Calculated properties

RPBE//r²SCAN+rVV10 gives the etch step (*O)3SiF + HF(g) + NH3(g) → (*O)2SiF2 + *OH + NH3(g) (HF breaking the Si-O back bond, with NH3 as the proton's relay) on amorphous SiO2 with an OH coverage of 4.1 nm⁻² (initial bond lengths at one Si site: Si–F 1.59 Å, Si–O 1.60, 1.63, 1.63 Å, cell area 1.45 nm²) (remark: not checked against measurements; a proton is already shared or passed in the adsorbed state; one patch of a glass that a learned potential made; one site of one small amorphous model; the reference surface relaxed to a lower form; the surface is metastable, as it has a lower form) an initial-state coadsorption energy E_coads for both molecules (negative values indicate binding) of -1.05 eV.
rev-vdW-DF2//r²SCAN+rVV10 predicts that the etch step (*N)2(*NH)SiF + HF(g) + HF(g) → (*N)(*NH)SiF2 + *NH + HF(g) (HF breaking the Si-N back bond (to *N), with a second HF as the proton's relay) on OH/NH-terminated β-Si3N4(0001) (6.0 OH/nm², 6.0 NH/nm²) (A_cell = 1.50 nm²) (remark: not checked against measurements; the surface is metastable, as it has a lower form) has an E(slab with both reactants co-adsorbed) − E(slab) − ΣE(isolated molecules) of -1.06 eV.
HSE06-D3(BJ)//r²SCAN+rVV10 predicts that the etch step (*Ge)(*GeH)2GeF + HF(g) + HF(g) → (*GeH)2GeF2 + *GeH + HF(g) (HF breaking the Ge-Ge back bond, with a second HF as the proton's relay) on Ge(110), with one H on each top Ge atom (1.36 nm² cell) (remark: not checked against measurements) has an E(slab with both reactants co-adsorbed) − E(slab) − ΣE(isolated molecules) of -0.85 eV, a ΔE (separated reactants → separated products) of 0.12 eV, a relative energy of the adsorbed product state (separated reactants = 0) of -0.24 eV and a desorption energy of the gas-phase product of 0.36 eV.